[PBEsol+D3(BJ)] NaAlTe2 (#122) (remark: doubtful: it relaxed to a cell whose proportions differ from the given one's by over 8%): mean atomic volume = 30.3 Å³/atom
[r2SCAN] Ti5Co6Cu (#71), -1.5% axial strain in the [001] direction: maximum first-shell bond length around titanium = 3.109 Å, mean transverse normal strain = 0.589 %
[SOGGA] AgZnInSe3 (#8): K_0 = 59 GPa
[PET-OMAD-S (machine-learned potential)] Nb5Se4 (I4/m), -0.75% uniaxial strain along [100]: mean atomic volume = 18.3 Å³/atom
[r2SCAN] tantalum disulfide (TaS2), nanosheet: electron work function = 5.10 eV
[LDA] Si2HCl5 (P21/c), +1.2% uniaxial strain along [001]: m_e* = 2.37 m0
[LDA] Pd3Tl2SeS (#160) (remark: doubtful: it includes the strain energy of another functional's geometry): ΔH_f = -0.39 eV per atom
[MN15-L] Au3VTe4 (#111): electronic DOS in a window of about ±0.2 eV centered on the Fermi energy = 0.190 states/eV per atom
[GLLB-SC] MgTe (F-43m), at 4.5 GPa: directional harmonic mean hole mass ⟨1/m_h*⟩⁻¹ = 0.479 m0
[revTPSS] SrSn2Se3 (#71): ΔH_f = -1.03 eV per atom
[HSE06] Co2Cu5Ni5 (#12), +1.5% biaxial strain parallel to (001): magnetic moment per atom = 0.66 μB per atom
[N12] Zr3Pt (#63): electronic DOS in a window of about ±0.2 eV centered on the Fermi energy = 1.058 states/eV per atom
[PBEsol] CoPtRu2Al4 (#99): mean atomic volume = 13.0 Å³/atom
[MACE-MPA-0 (machine-learned potential)] LuBiO4 (#14) (remark: without LO-TO splitting): ω_max(Γ) = 615 cm-1
[HSE06] Co6NiTa2Ti2 (P3m1): mean atomic volume = 12.6 Å³/atom
[HSE06] Au7Ni2 (#162): ΔH_f = 0.13 eV per atom
[r2SCAN] TaMo2 (Fd-3m): mean atomic volume = 16.9 Å³/atom
[optB88-vdW] Ni2GaSnAl (#11): electronic DOS in a window of about ±0.4 eV centered on the Fermi energy = 0.260 states/eV per atom
[r2SCAN+D3(BJ)] Sr3Bi2S4Te2 (#166): mean atomic volume = 29.4 Å³/atom
[PET-OMAD-S (machine-learned potential)] PbCu2TiS4 (I222), at 3 GPa: mean atomic volume = 18.6 Å³/atom
[r2SCAN] CaSc2FeO6 (#148): mean atomic volume = 11.8 Å³/atom
[PBEsol] CrWB4 (#191): mean atomic volume = 8.1 Å³/atom
[PBEsol] CdV2Se4 (#12): ΔH_f = -0.64 eV per atom
[PBEsol] Sr3PbS4 (#123): mean atomic volume = 26.5 Å³/atom